{"compound": "VTlF2", "space_group": "R-3m", "method": "r2SCAN+D3(BJ)-ATM", "remark": "doubtful", "average Fermi velocity [10⁵ m/s]": 9.531}